- MgZnF4(1 0 0) (space group #65), film thickness 6.7 Å: GGA-PBEsol E_vac − E_CBM 4.88 eV
- BaCdSbF (space group P4/nmm), (100) surface, 9.3 Å film: GGA-PBE E_vac − E_CBM 2.40 eV
- InN(10-10), film thickness 9.2 Å: GGA-PBE E_vac − E_CBM 4.83 eV; vs experiment: InN (P63mc): electron affinity = 5.7 eV
- GaAlN2 (space group R3m), (11-20) surface, 7.8 Å film: GGA-PBEsol E_vac − E_CBM 3.77 eV
- rutile GeO2(1 0 0), film thickness 11.1 Å: GGA-PBEsol E_vac − E_CBM 6.29 eV
- wurtzite ZnS (space group P63mc), (11-20) surface, 3.8 Å film: HSE06@PBE E_vac − E_CBM 2.95 eV; vs experiment: ZnS (phase not stated): electron affinity = 3.8 eV
- Cd2HgSeTe2(11-20) (space group #156), film thickness 9.0 Å: DFT-LDA E_vac − E_CBM 4.45 eV
- InGaSe2 (space group #186), 2D sheet, 2-layer-thick film: PBE+D3 (remark: doubtful) E_vac − E_CBM 4.35 eV